Calculated properties

crystal & symmetry & system & method & result \\
\hline
monoclinic Ga2Y4O9 & P21/c & Cr replacing Ga, Wyck. 4e, frac. coords [0.45, 0.17, 0.12] & r2SCAN with HSE06 band edges & zero-phonon transition energy for hole capture by the q = 0 defect 3.50 eV; Franck–Condon shift for hole capture at charge 0 1.40 eV; ⟨ħω⟩ (h⁺ capture, initial q = 0) 70 meV; Huang–Rhys factor (lower bound) for hole capture in the 0 charge state 20.0; classical barrier ΔEb for non-radiative hole capture in the 0 charge state 0.79 eV; Eem (radiative h⁺ capture, initial charge 0) 2.10 eV \\
monoclinic SnS2O6 & P21/c & Cl replacing O, Wyck. 4e, frac. coords [0.09, 0.08, 0.75] & r2SCAN with HSE06 band edges & zero-phonon line for electron capture in charge state +1 2.26 eV; relaxation energy for electron capture in charge state +1 1.87 eV; mean energy of the phonons coupled to electron capture by a center of charge +1 43 meV; lower-bound estimate of the Huang–Rhys parameter S for electron trapping in charge state +1 43.3; classical barrier height Eb for radiationless electron capture at defect charge +1 0.02 eV \\